amorphous InGaZnO4 of low density (4.75 g/cm³), Ga atom (bonded to 4 O at 1.80 to 1.89 Å), defect-free, quenched sample 1 by HSE06 on r2SCAN geometries (remark: such values missed their lab check; a learned potential made the glass) -> quadrupole interaction constant C_Q of the ⁷¹Ga nucleus 16.4 MHz